Simulation summary

Cl6 Mg1 Zn2 [C2/m, #12] was studied in rVV10, where its bulk modulus B equals 27 GPa.

Sn1 Sr2 Te3 [P3̄m1, #164] was studied in HSE06, where its bulk modulus B equals 37 GPa.